Calculated properties

In the lab, Ge3N4 (phase not stated) shows a formation enthalpy of -68.2 kJ/mol (298 K). Calculations on Ge3N4 (I-43d) with PET-MAD-S 1.6+D3(BJ) (machine-learned potential) yield an enthalpy of formation of -0.2 eV atom⁻¹.